Computed values

Crystal  Symmetry  Functional  Density of electronic states g(E) within roughly 0.2 eV on either side of the Fermi level [states/eV per atom]
MgNiP  P4/nmm  HLE17  0.503